DFT results

CsTlTiTe₃ [C2/c] by r2SCAN+rVV10 -> theoretical least direct gap 0.74 eV, theoretical band gap with spin-orbit coupling 0.60 eV
BiSF [Pnma] by HSE06 hybrid DFT -> theoretical least direct gap 2.80 eV, theoretical band gap with spin-orbit coupling 2.18 eV, theoretical least direct gap with spin-orbit coupling 2.29 eV
CsRbSe₃ [Cmc2₁] by HSE06 hybrid DFT -> theoretical least direct gap 1.79 eV, theoretical band gap with spin-orbit coupling 1.69 eV
C₁₆H₂₀Br₆N₆O₂Re [P1̄] by r2SCAN+rVV10 -> theoretical least direct gap 2.10 eV, theoretical band gap with spin-orbit coupling 1.70 eV